Computed values

When LiCa4YMg2S8 (space group C2/m) is calculated with r²SCAN, the hydrogenic donor binding energy is 40.3 meV, the orbit radius of a donor electron in the hydrogenic model is 11.7 angstrom and the static dielectric constant for point-charge screening is 15.2.
When Zr5O4N4 (space group F-43m) is calculated with r²SCAN, the hydrogenic donor binding energy is 11.0 meV, the orbit radius of a donor electron in the hydrogenic model is 20.3 angstrom and the static dielectric constant for point-charge screening is 32.0.
When NaLiTlMgSbSe$_4$ (space group P6$_3$mc, no. 186) is calculated with r²SCAN, the hydrogenic donor binding energy is 0.6 meV, the orbit radius of a donor electron in the hydrogenic model is 150.7 angstrom and the static dielectric constant for point-charge screening is 94.6.
When Ba$_3$Pb$_6$Te$_2$Se$_7$ (space group P$\bar{3}$1m, no. 162) is calculated with r2SCAN+rVV10, the hydrogenic donor binding energy is 1.2 meV, the orbit radius of a donor electron in the hydrogenic model is 104.6 angstrom and the static dielectric constant for point-charge screening is 62.3.
We ran r²SCAN on lithium zinc germanate (space group Pc, no. 7) and found that its hydrogenic donor binding energy is 173.11 meV, its orbit radius of a donor electron in the hydrogenic model is 6.4 angstrom and its static dielectric constant for point-charge screening is 6.6.
We ran r²SCAN on Tl$_2$TeO$_4$ (space group P4$_2$/mbc, no. 135) and found that its hydrogenic donor binding energy is 47.5 meV, its orbit radius of a donor electron in the hydrogenic model is 12.8 angstrom and its static dielectric constant for point-charge screening is 12.1.
We ran r2SCAN+rVV10 on magnesium indium selenide (space group Imma, no. 74) and found that its hydrogenic donor binding energy is 5.2 meV, its orbit radius of a donor electron in the hydrogenic model is 93.9 angstrom and its static dielectric constant for point-charge screening is 14.7.
We ran r²SCAN on Zn$_3$Ga$_6$Ge$_3$As$_4$P$_8$ (space group C2, no. 5) and found that its hydrogenic donor binding energy is 20.7 meV, its orbit radius of a donor electron in the hydrogenic model is 27.6 angstrom and its static dielectric constant for point-charge screening is 12.5.
We ran r2SCAN+rVV10 on Mg$_4$Se$_3$S (space group Pm$\bar{3}$m, no. 221) and found that its hydrogenic donor binding energy is 16.0 meV, its orbit radius of a donor electron in the hydrogenic model is 24.5 angstrom and its static dielectric constant for point-charge screening is 18.2.
When Ca$_3$GeSe$_2$S$_2$ (space group Pmn2$_1$, no. 31) is calculated with r2SCAN+rVV10, the hydrogenic donor binding energy is 8.0 meV, the orbit radius of a donor electron in the hydrogenic model is 27.9 angstrom and the static dielectric constant for point-charge screening is 31.3.
We ran r²SCAN on LiHgZn$_3$InS$_6$ (space group C2, no. 5) and found that its hydrogenic donor binding energy is 32.7 meV, its orbit radius of a donor electron in the hydrogenic model is 22.5 angstrom and its static dielectric constant for point-charge screening is 9.8.
We ran r²SCAN on Zn$_2$Sc$_3$In$_5$Sn$_2$O$_{18}$ (space group P3, no. 143) and found that its hydrogenic donor binding energy is 22.8 meV, its orbit radius of a donor electron in the hydrogenic model is 21.1 angstrom and its static dielectric constant for point-charge screening is 14.9.
We ran r2SCAN+rVV10 on NaInSe$_2$ (space group R$\bar{3}$m, no. 166) and found that its hydrogenic donor binding energy is 28.21 meV, its orbit radius of a donor electron in the hydrogenic model is 17.1 angstrom and its static dielectric constant for point-charge screening is 14.9.
When YAcSe3 (space group Cmcm) is calculated with r2SCAN+rVV10, the hydrogenic donor binding energy is 32.2 meV, the orbit radius of a donor electron in the hydrogenic model is 13.3 angstrom and the static dielectric constant for point-charge screening is 16.9.
We ran r²SCAN on perovskite barium stannate and found that its hydrogenic donor binding energy is 9.6 meV, its orbit radius of a donor electron in the hydrogenic model is 41.0 angstrom and its static dielectric constant for point-charge screening is 18.3.
When MgCd$_2$Te$_3$ (space group Cc, no. 9) is calculated with r2SCAN+rVV10, the hydrogenic donor binding energy is 23.6 meV, the orbit radius of a donor electron in the hydrogenic model is 33.2 angstrom and the static dielectric constant for point-charge screening is 9.2.
When hexagonal cadmium telluride is calculated with r2SCAN+rVV10, the hydrogenic donor binding energy is 13.0 meV, the orbit radius of a donor electron in the hydrogenic model is 54.7 angstrom and the static dielectric constant for point-charge screening is 10.1.
We ran r2SCAN+rVV10 on HgZn$_4$BeTe$_6$ (space group C222, no. 21) and found that its hydrogenic donor binding energy is 15.4 meV, its orbit radius of a donor electron in the hydrogenic model is 40.6 angstrom and its static dielectric constant for point-charge screening is 11.5.
We ran r²SCAN on ThSiSeS$_3$ (space group C2, no. 5) and found that its hydrogenic donor binding energy is 65.7 meV, its orbit radius of a donor electron in the hydrogenic model is 7.9 angstrom and its static dielectric constant for point-charge screening is 13.8.
When GaBAs$_2$ (space group I$\bar{4}$2d, no. 122) is calculated with r²SCAN, the hydrogenic donor binding energy is 29.5 meV, the orbit radius of a donor electron in the hydrogenic model is 19.8 angstrom and the static dielectric constant for point-charge screening is 12.1.
We ran r2SCAN+rVV10 on AgZn$_2$AlTe$_4$ (space group P$\bar{4}$2m, no. 111) and found that its hydrogenic donor binding energy is 17.6 meV, its orbit radius of a donor electron in the hydrogenic model is 40.2 angstrom and its static dielectric constant for point-charge screening is 10.2.
When MgIn$_{10}$Se$_{10}$S$_6$ (space group R3m, no. 160) is calculated with r²SCAN, the hydrogenic donor binding energy is 6.9 meV, the orbit radius of a donor electron in the hydrogenic model is 73.3 angstrom and the static dielectric constant for point-charge screening is 14.3.
When Zn$_4$In$_8$Se$_{15}$S (space group P3m1, no. 156) is calculated with r²SCAN, the hydrogenic donor binding energy is 8.5 meV, the orbit radius of a donor electron in the hydrogenic model is 64.0 angstrom and the static dielectric constant for point-charge screening is 13.2.
We ran r²SCAN on Hg$_3$Zn$_2$Be$_5$Te$_{10}$ (space group I$\bar{4}$2d, no. 122) and found that its hydrogenic donor binding energy is 49.5 meV, its orbit radius of a donor electron in the hydrogenic model is 11.5 angstrom and its static dielectric constant for point-charge screening is 12.3.